Simulation summary

zinc-blende SiGe in F-43m, no. 216, germanium–silicon divacancy (V_Ge–V_Si), an ordered alloy, charge -2, spin 1, about Cs symmetry, nucleus: Ge with 4 Si at 2.40 to 2.43 Å, 4.06 Å from the atom with the most spin, mean of 2 alike; HSE06 (remark: the isotropic part lacks core polarization); ⁷³Ge principal hyperfine coupling constant of smallest magnitude -5.21 MHz; intermediate-magnitude principal value of the ⁷³Ge hyperfine tensor -5.36 MHz; germanium-73 hyperfine interaction along the principal axis of strongest coupling -8.06 MHz